Computed values

Sr-Cu-Sn compound SrCuSn (No. 187) / DFT (r2SCAN) / resistivity × MFP, worst axis: 21.5 ×10⁻¹⁶ Ω m²
zirconium iron phosphide (Zr2FeP2) (No. 12) / DFT (r2SCAN) / highest spin moment in any atom-centred sphere: 1.44 Bohr magnetons